Computed values

TiPtSe2Te2, sheet, +4% uniaxial strain along a shortest lattice vector, other dimensions held by r2SCAN meta-GGA (remark: doubtful) → electron affinity 4.5 eV